DFT results

When MgZnO2 (space group P3m1) is calculated with r²SCAN's bands fitted to HSE06's (with spin-orbit coupling), the band gap used in the calculation (HSE06 with spin-orbit coupling) is 3.51 eV.
We ran r²SCAN's bands fitted to HSE06's (with spin-orbit coupling) on MgCd$_{2}$Se$_{3}$ (space group Cmc2$_{1}$) (temperature: 600, bands: hse06, carriers: electrons, doping: 19) and found that its band gap used in the calculation (HSE06 with spin-orbit coupling) is 2.15 eV.